Computed values

When ordered HgSe₀.₂Te₀.₈ (space group I-4, No. 82) is calculated with PET-OMat-S+D3(BJ) (machine-learned potential), the elastic constant C44 is 19.97 GPa.

We ran GGA-PBE on RuRhCo₂ (space group C2/m, No. 12) (+2% biaxial strain in the (100) plane) and found that its longest distance from Rh to its first shell of neighbours is 2.683 Å and its strain normal to the (100) plane is -0.961 %.